1. Ga and Lu co-doped wurtzite AlN (4.17% and 4.17% of cation sites, respectively), cell and ions relaxed to zero stress, single Al₄₄Ga₂Lu₂N₄₈ SQS cell: HSE06 (remark: not checked against measurements) lattice constant a 3.135 Å, lattice constant c 5.001 Å
2. YAg2In (Fm-3m), r2SCAN structure: r2SCAN + Boltzmann transport with a constant mean free path (remark: this method missed its lab check; the mean Hall coefficient's sign depends on the scattering that is assumed; the bands' parts of the mean Hall coefficient nearly cancel, so unequal scattering could change even its sign) ordinary weak-field Hall coefficient at 295 K (negative if electron-like) 0.855 ×10⁻¹⁰ m³/C